Computed values

- Cl8 Nb1 Ta1 in C2, No. 5: hybrid DFT (HSE06) (remark: doubtful: it includes the strain energy of another functional's geometry) enthalpy of mixing ΔH_mix from the C2/m end members NbCl4 and TaCl4 -4.342 meV atom⁻¹